1. Ni3Co3W2 in R32, rhombohedral, ε_biax = +1.5% in the (0001) plane: DFT-r2SCAN density of states within about 0.2 eV of the Fermi energy 0.691 states/eV per atom, E_strain 7.035 meV atom⁻¹, average in-plane stress (tensile positive) 6.434 GPa
2. KVCl6 in F-43m: DFT-HSE06 calculated bandgap 2.0 eV
3. Mg2SnS4 in I-42m, +1.2% biaxial strain in the (100) plane: DFT-HSE06 calculated bandgap 3.7 eV [measured: unstrained Mg2SnS4 (orthorhombic, Pnma): band gap 2.05 eV (approximate)]
4. Pd3Sb2S8 in P-3m1, trigonal: r2SCAN+SOC harmonic average of the effective mass of holes over crystal directions 1.420 mₑ